Simulation summary

* amorphous In-Ga-Zn oxide (In:Ga:Zn = 1:2:1), O atom (bonded to 1 In and 3 Zn; 2.96 Å from the defect) at interstitial H (charge -1; as a hydroxyl; nearest metals Ga at 2.4 Å, Zn at 2.5 Å, Zn at 2.5 Å, In at 2.6 Å and Ga at 2.8 Å): HSE06 on r2SCAN geometries (remark: such values missed their lab check; a learned potential made the glass; metals trap two of the electrons, and in HSE06 such forms are almost never as stable as charge +1) quadrupole coupling C_Q of ¹⁷O 1.03 MHz
* first transition state in the aqueous oxidation of the Si-Si bond of SiH(SiH3)2-SiH3 (a cluster model of silicon) by H2O2 with HF, 3 further explicit waters, etchant at 1 mol/L, its parts already together, multistep oxidation; at this point: Si-O forms and 4 H transfers: ωB97M-V/SMD//B3LYP-D4 Si-Si Wiberg bond order (bond to the leaving group) 0.96, intrinsic atomic orbital charge on the central Si -0.01 e, intrinsic atomic orbital charge on the leaving Si 0.50 e
* initially bare W(110), after adsorbing 14.2 F per nm², removal of one surface atom as WF6(g), 0.85 nm² cell: rev-vdW-DF2//r2SCAN+rVV10 (remark: not checked against measurements; an upper bound) removal energy (at the easiest site found, with any ligands taken from the surface) 5.30 eV
* reduced-density amorphous InGaZnO4 (ρ = 4.75 g cm⁻³), O atom (bonded to 1 In and 2 Ga; 2.97 Å from the defect) at an O vacancy (charge 0; the missing O was bonded to 1 In and 1 Ga; nearest metals In at 1.6 Å, Ga at 1.6 Å, In at 3.2 Å, Zn at 3.6 Å and Ga at 3.8 Å): DFT-r2SCAN (remark: not checked against measurements; a learned potential made the glass; with the core hole its sign may differ) initial-state O 1s binding-energy shift (relative to its element's mean in the defect-free film) 0.36 eV, initial-state O 1s binding-energy shift (relative to the same atom without the defect) 0.05 eV
* anatase titania, nitrogen atom occupying an oxygen lattice site, charge +2, spin 1/2, about Cs symmetry, nucleus: O with 3 Ti at 1.90 to 1.98 Å, 2.69 Å from the atom with the most spin, mean of 2 alike: r2SCAN on HSE06 geometries (remark: this charge is never the stable one; in a test radical the isotropic part was over 25% off the all-electron value) isotropic ¹⁷O hyperfine coupling a -5.72 MHz, axial ¹⁷O hyperfine coupling b (A∥ = a + 2b) -3.08 MHz
* wurtzite Al0.83Sc0.17N containing 2.08 at.% indium relative to total cations, σ = 0, single SQS configuration, Al39Sc8InN48: r2SCAN+rVV10 volume per cation site 22.08 Å³, c/a ratio 1.578, mean internal parameter u 0.3859
* 4H-silicon carbide, aluminum atom occupying a silicon lattice site next to a silicon vacancy, in the most stable geometry along its diffusion pathway: DFT-HSE06 (remark: a rival form or path lies close; the pair may not be bound; the supercell may bias an open shell's anisotropy; not checked against measurements) lowest principal value of the elastic dipole (positive if it expands the crystal) (charge -1, Fermi level at the valence band top) -21.8 eV, middle principal value of the elastic dipole (positive if it expands the crystal) (charge -1, Fermi level at the valence band top) -7.4 eV, highest principal value of the elastic dipole (positive if it expands the crystal) (charge -1, Fermi level at the valence band top) 5.6 eV
* dissociation of adsorbed AlHI into adsorbed AlI and H on the Al/Rh-terminated RhAl(110) surface: rev-vdW-DF2 (remark: this method missed its lab check; a bond is so stretched that an adsorbate may be little more than its pieces) activation barrier from the adsorbed reactant 0.01 eV
* amorphous InGaZnO_x (In/Ga/Zn molar ratio 3/1/2), Zn atom (bonded to 4 O; 3.58 Å from the defect) at interstitial H (charge -1; as a hydroxyl; nearest metals Ga at 2.3 Å, In at 2.7 Å, In at 2.7 Å, Zn at 3.1 Å and In at 3.2 Å): HSE06 on r2SCAN geometries (remark: such values missed their lab check; a learned potential made the glass; metals trap two of the electrons, and in HSE06 such forms are almost never as stable as charge +1; includes a lasting rearrangement of the glass) quadrupole coupling C_Q of ⁶⁷Zn -31.6 MHz
* CN + H⁺ + 2e⁻ channel in the electron ionization of gas-phase HCN, parent molecule: hydrogen cyanide: ωB97M-V//ωB97X-D3(BJ) thermochemical threshold energy at 0 K 19.09 eV
* BaAg2Sn2 (space group I4/mmm), r2SCAN structure: PBEsol + Boltzmann transport with a constant mean free path (remark: the same calculation in r2SCAN missed its lab check) ordinary weak-field Hall coefficient at 295 K (negative if electron-like) (field along a) 0.969 ×10⁻¹⁰ m³/C, ordinary weak-field Hall coefficient at 295 K (negative if electron-like) (field along c) -0.659 ×10⁻¹⁰ m³/C, ordinary weak-field Hall coefficient at 295 K (negative if electron-like) (averaged over directions) 0.426 ×10⁻¹⁰ m³/C
* zinc-blende GaP (space group F-43m), vacancy of P, in its lowest form at each charge: DFT-HSE06 (remark: not checked against measurements) isotropic principal value of the elastic dipole (positive if it expands the crystal) (charge +3, Fermi level at the valence band top) 12.2 eV
* gas-phase dissociative ionization e⁻ + Ta(OEt)3 → Ta(OEt)2⁺ + OEt + 2 e⁻: PBE0-D3(BJ)//ωB97X-D3(BJ) (remark: not checked against measurements; a ground state's spin is unsure; a structure keeps a stray imaginary mode) thermochemical threshold energy at 0 K 11.02 eV
* the gas-phase dissociation MgH(OEt)⁻ → MgH + OEt⁻: ωB97M-V//ωB97X-D3(BJ) (remark: not checked against measurements) dissociation energy at 0 K 2.68 eV
* dehydrated amorphous SiO2 surface exposing strained silicon atoms and bearing 1.4 free OH groups per square nanometer, C atom (in C9H24N3Zr; bonded to 2 H, N and C; C-N 1.45 Å, C-C 1.53 Å; one of 2 alike) of reacted Zr(NEtMe)4 (split into C9H24N3Zr (on O and Si) and C3H8N (on Si)), adsorption density 0.69 nm⁻²: r2SCAN+rVV10 (remark: one small patch, and a learned potential made the glass; the surface is metastable, as it has a lower form; other products may be lower) shortest bond length C-H 1.10 Å, longest bond length C-H 1.11 Å, height above the adsorbate-free surface's top heavy atom 3.3 Å
* amorphous In-Ga-Zn oxide (In:Ga:Zn = 1:1:4), 84 O atoms, defect-free, quenched sample 4: DFT-r2SCAN (remark: not checked against measurements; a learned potential made the glass) standard deviation over atoms of the initial-state O 1s shift 0.39 eV, lowest initial-state O 1s binding-energy shift (relative to their mean) -0.64 eV, highest initial-state O 1s binding-energy shift (relative to their mean) 1.42 eV
* β-Si3N4 (space group P63/m), Os on Si's site, net spin 2 μB at charge -4 and 1 μB at charge -5, in a metastable form at charge -5: DD-r2SCAN + one-dimensional multiphonon theory with HSE06 coupling (remark: one charge is never the lowest (negative U); the spin is unsure; an unsure charge correction; the repulsion is overstated; such values missed their lab check badly, and real capture can be far faster) direct multiphonon capture cross-section at 300 K (electron capture at charge -4) 2.1e-23 cm²
* alpha-aluminium oxide, migration of the nickel interstitial, path: the lowest for long-range travel, charge 0: DFT-PBEsol (remark: not checked against measurements) migration barrier 1.49 eV, migration volume (positive if pressure raises the barrier) 4.9 Å³, slope of the migration barrier with tensile biaxial strain in the (001) plane -171 meV/%, slope of the migration barrier with tensile strain under uniaxial stress along [100] (minimum over orientations) -106 meV/%, slope of the migration barrier with tensile strain under uniaxial stress along [100] (maximum over orientations) -9 meV/%
* otherwise bare Si(001)-2×1 surface with rebonded SB-type steps, reaction CH3* + H* → CH4(g) (recombinative desorption) at two neighbouring rebonded atoms at a step's foot (Si-CH3 and Ge-H), 4.73 nm² slab cell: rev-vdW-DF2//r2SCAN+rVV10 (remark: r2SCAN+rVV10 missed its lab check on barriers; its electronic state is in doubt; other bonds change too; the steps were kept buckled, though a level form with spins is lower in some methods) reverse barrier (from the adsorbed products) 1.42 eV
* fluorinated β-Ga2O3(010), θ(F) = 11.6 nm⁻², reaction Ga(OiPr)2* + F* + iPrOH(g) → Ga(OiPr)3* + HF(g) at a top Ga atom (originally bonded to 3 F and 2 O), lateral cell area of 1.37 nm²: RPBE//r2SCAN+rVV10 (remark: not checked against measurements; a state may be metastable; the surface is metastable, as it has a lower form) reaction energy of the ligand's uptake 1.23 eV
* amorphous In-Ga oxide (In:Ga = 1:5), In atom (bonded to 6 O at 2.12 to 2.40 Å), defect-free, quenched sample 2: LAK on r2SCAN geometries (remark: such values missed their lab check, which had only other elements; a learned potential made the glass) quadrupole coupling C_Q of ¹¹⁵In 153 MHz
* OH-terminated amorphous HfO2 (6.7 OH nm⁻²), surface O atom (bonded to 2 H and Hf; donating an H bond to Cl, donating an H bond to O; 1.1 Å below the adsorbate-free surface's top heavy atom) beside intact adsorbed MoOCl4, adsorption density 0.84 nm⁻²: r2SCAN ΔSCF on r2SCAN+rVV10 geometries (remark: its lab check passed, but had no case like this; one small patch, and a learned potential made the glass; at best metastable, as a reacted form is lower; a bond of the surface opens) core-level O 1s binding energy (from the vacuum level of the adsorbate-free surface, calibrated to one measured line) 537.48 eV, core-level O 1s binding-energy shift (relative to the substrate's own line) 3.13 eV, initial-state part of the O 1s shift (relative to the substrate's own line) 1.72 eV, final-state (screening) part of the O 1s shift (relative to the substrate's own line) 1.41 eV
* (Y, Ta) co-doped monoclinic HfO2 (P21/c) with 6.25% Y and 6.25% Ta on the cation sites, Hf28Y2Ta2O64 SQS supercell, one configuration, matched to the polar phase's (001) plane at 0% biaxial strain, own lowest-energy orientation: DFT-r2SCAN (remark: not checked against measurements) shortest edge of the pseudocubic cell 5.042 Å, middle edge of the pseudocubic cell 5.255 Å, longest edge of the pseudocubic cell 5.285 Å
* gaseous RhMeF, name: fluoro(methyl)rhodium: ωB97M-V//ωB97X-D3(BJ) Rh 4d share of the orbital emptied by vertical ionization 87 %, F 2p share of the orbital emptied by vertical ionization 12 %, root-mean-square radius of the orbital emptied by vertical ionization 1.1 Å
* Ge:ZrO2, monoclinic P21/c, with Ge on 3.12% of cation sites and uncompensated V_O on 3.12% of O sites, σ = 0, single SQS configuration, Zr31GeO62: r2SCAN+rVV10 (remark: not checked against measurements) shortest edge of the pseudocubic cell 5.127 Å, middle edge of the pseudocubic cell 5.223 Å, longest edge of the pseudocubic cell 5.309 Å
* gas-phase reaction Ga(NMe2)3 + NH3 → Ga(NH2)(NMe2)2 + HNMe2: transition-state theory on CCSD(T)//PBE0-D3(BJ) (remark: not checked against measurements; the barrier from the reactants' complex may be much higher) log10 of the rate per molecule in s⁻¹ under 100 Pa of the co-reactant (200 °C) 2.1, log10 of the rate per molecule in s⁻¹ under 100 Pa of the co-reactant (300 °C) 2.2, log10 of the rate per molecule in s⁻¹ under 100 Pa of the co-reactant (400 °C) 2.3
* an isolated pair of neutral Pd and Ba atoms, lowest electronic state found, head-on collision, by centre-of-mass energy: scalar-relativistic Hartree-Fock (remark: not checked against measurements) distance of closest approach (at 1 eV) 2.075 Å, distance of closest approach (at 3 eV) 1.936 Å, distance of closest approach (at 10 eV) 1.716 Å, distance of closest approach (at 30 eV) 1.487 Å, distance of closest approach (at 100 eV) 1.221 Å, distance of closest approach (at 300 eV) 0.987 Å
* LaF3(0001), reaction LaBr* + F* + HBr(g) → LaBr2* + HF(g) at a top La atom (originally bonded to 9 F), 1.33 nm² cell: rev-vdW-DF2//r2SCAN+rVV10 (remark: not checked against measurements) reaction energy of the ligand's uptake -0.13 eV
* gas-phase dissociation BMe2(NHtBu) → BMe2 + NHtBu: B2GP-PLYP-D3(BJ)//ωB97X-D3(BJ) (remark: not checked against measurements) bond dissociation energy at 0 K 5.47 eV
* Si dangling bond (backed by three N) near the interface of SiO2 on Si3N4 (model 2), z = 2.4 Å into amorphous Si3N4, with z = 0 at interface 2: TASK (remark: one site in one model; the glass itself may hold the carrier; the same calculation in HSE06 missed its lab check) transition level above valence band of amorphous Si3N4 (+1/0) 0.61 eV
* SiCl2(OH) + Cl⁺ + 2e⁻ channel in the electron ionization of gas-phase SiCl3(OH): PBE0-D3(BJ)//ωB97X-D3(BJ) (remark: not checked against measurements) thermochemical threshold energy at 0 K 17.65 eV
* reaction cyclo[CH2CH2CHCHCH]* → CpH* + H* on Si-terminated tetragonal MoSi2(112): harmonic transition-state theory on r2SCAN+rVV10//rev-vdW-DF2 (remark: the same calculation in rev-vdW-DF2 missed its lab check on barriers) log10 of the backward rate constant in s⁻¹ (300 °C, per site at unit coverages) 2.8